{"formula": "film of crystalline Ti3HfN4 on amorphous ZrO2", "xc": "DFT (r2SCAN)", "remark": "a learned potential made the glass; this method failed its lab check", "effective work function [eV]": 3.684}
{"formula": "film of largely disordered Hf3Rh on amorphous Al2O3, with 4.5 O/nm² at the interface", "xc": "DFT (r2SCAN)", "remark": "a learned potential made the glass; this method failed its lab check", "effective work function [eV]": 3.665}
{"formula": "film of Ca3Cr on amorphous SiO2", "xc": "DFT (r2SCAN)", "remark": "a learned potential made the glass", "effective work function [eV]": 3.116, "vacuum work function of the separated metal slab [eV]": 2.735}
{"formula": "crystalline Y on amorphous Al2O3 with 2 O/nm² between them", "xc": "DFT (r2SCAN)", "remark": "a learned potential made the glass; this method failed its lab check", "effective work function [eV]": 3.262}
{"formula": "film of Zr3Mo on amorphous HfO2", "xc": "DFT (r2SCAN)", "remark": "a learned potential made the glass; this method failed a lab check: effective work function on HfO₂", "effective work function [eV]": 3.531}
{"formula": "film of crystalline WZr on amorphous Al2O3, with 2 O/nm² at the interface", "xc": "DFT (r2SCAN)", "remark": "a learned potential made the glass; this method failed its lab check", "effective work function [eV]": 4.017}
{"formula": "crystalline Ru3Mo on amorphous HfO2", "xc": "DFT (r2SCAN)", "remark": "a learned potential made the glass; this method failed its lab check", "effective work function [eV]": 4.240}
{"formula": "Y3Pt on amorphous Al2O3", "xc": "DFT (r2SCAN)", "remark": "a learned potential made the glass; this method failed a lab check: effective work function on HfO₂", "effective work function [eV]": 3.387}
{"formula": "PtTi on amorphous HfO2", "xc": "DFT (r2SCAN)", "remark": "a learned potential made the glass; this method failed a lab check: effective work function on HfO₂", "effective work function [eV]": 3.775}
{"formula": "film of largely disordered AlCa on amorphous HfO2, with 7 O/nm² at the interface", "xc": "DFT (r2SCAN)", "remark": "a learned potential made the glass; this method failed its lab check", "effective work function [eV]": 3.322}
{"formula": "film of crystalline Ru on amorphous HfSiO4, with 7 O/nm² at the interface", "xc": "DFT (r2SCAN)", "remark": "a learned potential made the glass; this method failed its lab check", "effective work function [eV]": 5.937}
{"formula": "largely disordered OsZr on amorphous ZrO2 with 7 O/nm² between them", "xc": "DFT (r2SCAN)", "remark": "a learned potential made the glass; this method failed its lab check", "effective work function [eV]": 3.698}